Computed values

Crystal	Space group	System	Theory	Remark	Result
bixbyite In2O3	Ia-3	Co on In's site, charge -1, spin 3/2, on the In site with 6 O at a mean 2.19 Å, about C2 symmetry, nucleus: In with 6 O at 2.15 to 2.24 Å, 3.32 Å from the atom with the most spin, mean of 2 alike	DD-PBE0 on HSE06 geometries	the sign means little, as η is near 1	¹¹⁵In nuclear quadrupole coupling constant -94.6 MHz
indium gallium zinc oxide (InGaZnO₄)	P2/m	substitutional Ir on the Ga site (Ir_Ga), Ga and Zn ordered in rows, charge 0, spin 1, about Cs symmetry, nucleus: In with 6 O at 2.16 to 2.25 Å, 3.72 Å from the atom with the most spin	DFT-HSE06	-	¹¹⁵In nuclear quadrupole coupling constant 207 MHz; η_EFG 0.50; ∫(ρ↑ − ρ↓) dV over the atom's Voronoi cell 0.000 electrons